Simulation summary

r2SCAN+D3(BJ) predicts that a Sb atom occupying a Si lattice site in trigonal InSiS₃ (P-31m, No. 162) (1 in 6) has a unit-cell parameter a of 6.290 Å, a lattice parameter c of 6.492 Å, a mean dopant-site bond length (CN = 4) of 2.495 Å and a relative change in volume per atom of 2.421 %.

r2SCAN gives a Fe atom occupying a Bi lattice site in tetragonal La₇Bi₂SbN₂ (I4/mmm, No. 139) (1 in 4) a unit-cell parameter a of 5.055 Å, a lattice parameter c of 26.52 Å, a mean dopant-site bond length (CN = 9) of 3.410 Å and a relative change in volume per atom of -1.522 %.

r2SCAN predicts that a Sn atom occupying a Ta lattice site in M'-type YTaO₄ (1 in 4) has a unit-cell parameter a of 5.147 Å, a b-axis lattice constant of 5.455 Å, a lattice parameter c of 5.311 Å, a mean dopant-site bond length (CN = 6) of 2.084 Å and a relative change in volume per atom of 0.711 %.

r2SCAN gives hexagonal La-Pd-Ni-Sn compound La₃Pd₂NiSn₃ (P-62m, No. 189) a unit-cell parameter a of 7.684 Å, a lattice parameter c of 4.120 Å, a ρ_calc of 8.231 g/cc, a mean NN distance of 2.925 Å and a shortest interatomic distance of 2.756 Å.

r2SCAN gives tetragonal Fe-Pt-Ga compound FePt₉Ga₂ (P4/mmm, No. 123) (remark: not the ground state) a unit-cell parameter a of 3.902 Å and a lattice parameter c of 11.71 Å.

r2SCAN+rVV10 predicts that a P atom occupying a Te lattice site (next to 3 Bi and 3 Ge) in hexagonal Ge₂Bi₂Te₅ (P-3m1, No. 164) (1 in 20) has a unit-cell parameter a of 4.266 Å, a mean dopant-site bond length (CN = 6) of 2.847 Å and a relative change in volume per atom of -2.310 %.

r2SCAN gives trigonal InGa₂AsSb₂ (P3m1, No. 156) a unit-cell parameter a of 4.315 Å and a lattice parameter c of 21.43 Å.

r2SCAN predicts that trigonal SrCaPt₈B₂ (strontium calcium platinum boride) (P-31m, No. 162) has a unit-cell parameter a of 5.507 Å and a lattice parameter c of 7.517 Å.